First-principles data

La₃AlO₆ in Cmc2₁, #36, ion: O, by: vacancy, directions: 3
functional: a learned potential (on structures that it relaxed and DFT didn't)
O vacancy migration barrier for 3D diffusion (machine-learning potential): 1.89 eV

MnZrO₃ in R3̄, #148, ion: O, by: vacancy, directions: 3
functional: a learned potential (on structures that it relaxed and DFT didn't)
O vacancy migration barrier for 3D diffusion (machine-learning potential): 0.92 eV

InSbO₄ in P2/c, #13, ion: O, by: vacancy, directions: 3
functional: a learned potential (on structures that it relaxed and DFT didn't)
O vacancy migration barrier for 3D diffusion (machine-learning potential): 1.83 eV

pyrochlore Sm₂Sn₂O₇, ion: O, by: vacancy, directions: 3
functional: a learned potential (on structures that it relaxed and DFT didn't)
O vacancy migration barrier for 3D diffusion (machine-learning potential): 0.77 eV

La₂Hf₂O₇ pyrochlore, ion: O, by: vacancy, directions: 3
functional: a learned potential (on structures that it relaxed and DFT didn't)
O vacancy migration barrier for 3D diffusion (machine-learning potential): 0.88 eV

Lu2Sn2O7 in Fd-3m, ion: O, by: vacancy, directions: 3
functional: a learned potential (on structures that it relaxed and DFT didn't)
O vacancy migration barrier for 3D diffusion (machine-learning potential): 0.87 eV